Simulation summary

## WHfSi2 [P-6m2, hexagonal], keeping the WTiSi2 lattice
DFT (r2SCAN) results
density of states within about 0.2 eV of the Fermi level: 0.367 states/eV per atom
mean Fermi velocity: 5.272 10⁵ m/s

## HfZrVN3 [Imm2, orthorhombic], (001) in-plane biaxial strain of -1%
DFT (PBEsol) results
magnetic moment: 0.2 μB per atom

## Ga2Al5P2As5 [R3m], -1.5% uniaxial strain along [1-100]
DFT (PBE) results
volume: 23 Å³ per atom

## Li2TaPO6 [R3, rhombohedral]
DFT (PBE) results
remark: without LO-TO splitting
highest zone-center phonon: 902 cm⁻¹

## Co6HfZr2Si6 [C2/m, monoclinic], (001) in-plane biaxial strain of -1.6%
DFT (r2SCAN) results
density of states within about 0.4 eV of the Fermi level: 0.461 states/eV per atom
energy relative to the unstrained cell: 9.349 meV/atom
mean in-plane stress, positive in tension: -7.212 GPa

## Mg6SeTe5 [P3m1, trigonal], sheared by +5.4% between the [1-100] and [0001] axes
DFT (PBE) results
mean distance to the nearest neighbour: 2.750 Å
shortest distance from Mg to its first shell of neighbours: 2.588 Å
longest distance from Mg to its first shell of neighbours: 2.825 Å

## ordered In0.5Ga0.5As0.25Sb0.75 [R3m, rhombohedral]
PET-OMAD-S (machine-learned potential) results
elastic constant C44: 19.65 GPa
Poisson's ratio (Hill average): 0.294
Vickers hardness (empirical estimate): 3.302 GPa
longitudinal speed of sound in a polycrystal: 3.661 km/s
transverse speed of sound in a polycrystal: 1.978 km/s
elastic Debye temperature: 211.4 K

## Au2Zr2MnF14 [C2/m, monoclinic]
DFT (r2SCAN) results
magnetic moment: 0.3 μB per atom

## MnCoPd3Ni3 [P-4m2, tetragonal]
r2SCAN+rVV10 results
calculated band gap: 0.0 eV

## TiNbCo4 [Pmma, orthorhombic]
r2SCAN+rVV10 results
calculated band gap: 0.0 eV

## wurtzite MgTe [P6_3mc, hexagonal]
WC results
calculated smallest direct gap: 2.390 eV
experimental value: band gap = 3.49 eV (β, wurtzite, direct)

## Pb2SnTiO6 [R3m], -1% biaxial strain in the (0001) plane
DFT (PBE) results
lowest optical phonon at the zone centre (negative if imaginary): -92.49 cm⁻¹
mean electronic relative permittivity: 6.644
long-wavelength refractive index (mean over directions): 2.578
birefringence (extraordinary less ordinary index): -0.032